- CoTe3 (Pnnm), (001) surface, sites: 1: RPA, on RPBE's structures RPA adsorption energy of COOH -0.34 eV, RPA adsorption energy of HCOO -0.74 eV, RPA adsorption energy difference (COOH minus HCOO) 0.40 eV